Computed values

| Compound | Symmetry | Case | Method | Result |
|---|---|---|---|---|
| monoclinic sodium indium chromium oxide Na2InCrO4 | C2/m | +0.75% biaxial strain in the (001) plane | MACE-MPA-0 (machine-learned potential) | mean atomic volume 12.1 Å³ per atom |
| tetragonal sodium tantalum oxide Na3TaO8 | I-42m | - | mBJ | electron effective mass m* 5.09 m₀ |
| orthorhombic molybdenum tin oxide MoSnO4 | Cmmm | +1.2% shear strain between [010] and [100] | PBEsol | net magnetic moment μ 0.00 μ_B/atom |
| InH2F | P4/mmm | -1.5% biaxial strain in the (001) plane | PET-MAD-S 1.6 (machine-learned potential) | E_strained − E_unstrained 3.383 meV/atom; average in-plane stress (tensile positive) -2.514 GPa |